DD-RSH-CAM run on fluorite ceria, interstitial chlorine atom (remark: a lower state may be missing; r2SCAN misplaces the host's 4f levels; an unsure finite-size correction; this method missed its lab check) finished: transition level above valence band (+5/+3) = 1.07 eV, transition level below conduction band (+5/+3) = 4.07 eV
LC-ωPBE-D3(BJ)/SMD//B3LYP-D4 run on aqueous cleavage of the Si-O bond of Si(OH)2-O in the ring Si(OH)2O(SiH2O)3 (a cluster model of SiO2) by F⁻, extra explicit waters: 3, etchant: 1 M, mechanism: associative (remark: this method missed its lab check; the change with temperature is unreliable) finished: log10 of the Eyring rate per bond in s⁻¹ (80 °C, 1 mol/L of etchant) = 0.8
DFT (PBEsol) run on KCu₂Se₂ (I4/mmm), r²SCAN geometry finished: ballistic conductance per area (across the (001) plane) = 0.130 ×10¹⁵ S/m², ballistic conductance per area (across the (100) plane) = 0.376 ×10¹⁵ S/m², ballistic conductance per area (across the (110) plane) = 0.379 ×10¹⁵ S/m², ballistic conductance per area (across the (101) plane) = 0.366 ×10¹⁵ S/m², ballistic conductance per area (across the (111) plane) = 0.373 ×10¹⁵ S/m²
harmonic transition-state theory on RPBE//rev-vdW-DF2 run on reaction Hacac* → acac* + H* on Si-terminated CoSi2(111), Hacac: acetylacetone (enol), acac: acetylacetonate (remark: the reactant is unbound in this method, so this means little) finished: log10 of the forward rate constant in s⁻¹ (200 °C) = 13.0, log10 of the forward rate constant in s⁻¹ (300 °C) = 13.1, log10 of the forward rate constant in s⁻¹ (400 °C) = 13.1